DFT results

Formula, Case, Functional, Remark, Al 2p3/2 XPS peak position on a binding-energy scale zeroed at the adsorbate-free surface's vacuum level and calibrated with one measured line [eV]
bare α-Al2O3(0001), "surface Al atom (bonded to 3 O, and to N of the adsorbate; 0.3 Å above the adsorbate-free surface's top heavy atom) beside intact adsorbed HNMe2, coverage 0.73 per nm²", HSE06 ΔSCF on r2SCAN+rVV10 geometries, "its calibration, in a metal, may not carry over", 78.12